adsorbed AlHF on Ru(0001) | rev-vdW-DF2 | d(Al_ads–Ru_surf), shortest 2.48 angstrom | d(H_ads–Ru_surf), shortest 1.68 angstrom | intramolecular Al–F bond length of the adsorbed species 1.66 angstrom | intramolecular Al–H bond length of the adsorbed species 1.96 angstrom